transition-state theory on RPBE-D3(0) on r2SCAN+rVV10 geometries gives one B atom on a free-standing trigonal-prismatic (1H) MoS2 monolayer with one missing S in each face at the closest possible spacing (remark: not checked against measurements; bonds of the sheet break open; only between two bound sites, not for getting free; leaving the opening costs more; rough, by a factor of ten or more; no tunnelling) a log10 of the rate constant in s⁻¹ for crossing the barrier through the sheet from the landing site at 25 °C of 1.0 and a log10 of the rate constant in s⁻¹ for crossing the barrier through the sheet from the landing site at 400 °C of 7.7.
transition-state theory on rev-vdW-DF2 on r2SCAN+rVV10 geometries gives a lone N atom on unsupported graphene having a 21.8° tilt boundary of pentagon-heptagon defects (remark: not checked against measurements; bonds of the sheet break open; only between two bound sites, not for getting free; leaving the opening costs more; rough, by a factor of ten or more; no tunnelling) a log10 of the rate constant in s⁻¹ for crossing the barrier through the sheet from the landing site at 25 °C of -5.5 and a log10 of the rate constant in s⁻¹ for crossing the barrier through the sheet from the landing site at 400 °C of 4.8.
transition-state theory on r2SCAN+rVV10 predicts that one Ne atom on free-standing monolayer 1H-MoS2 with a vacancy of one Mo and all its six S neighbours (remark: not checked against measurements; the empty opening is metastable; rough, by a factor of ten or more; no tunnelling) has a log10 of the permeation rate per pore in s⁻¹ from the gas at 1 bar and 25 °C of 0.2, a log10 of the permeation rate prefactor (s⁻¹ per pore, from the gas phase at 1 bar, 25 °C) of 6.6, a log10 of the permeation rate per pore in s⁻¹ from the gas at 1 bar and 400 °C of 3.9 and a log10 of the permeation rate prefactor (s⁻¹ per pore, from the gas phase at 1 bar, 400 °C) of 6.8.
transition-state theory on rev-vdW-DF2 on r2SCAN+rVV10 geometries gives a single He atom on a freestanding 1H-MoTe2 monolayer with one Te vacancy in the top surface (remark: not checked against measurements; rough, by a factor of ten or more; no tunnelling) a log10 of the permeation rate per pore in s⁻¹ from the gas at 1 bar and 25 °C of -59.9 and a log10 of the permeation rate per pore in s⁻¹ from the gas at 1 bar and 400 °C of -22.8.